Computed values

Crystal  Theory  Remark  Segregation energy from its most stable site in bulk Rh (negative if bound) [eV]
carbon grain boundary diffusion in fcc rhodium at the Σ9 (221)[11̄0] symmetric tilt GB  DFT-PBEsol  the same calculation in r2SCAN missed its lab check  -0.65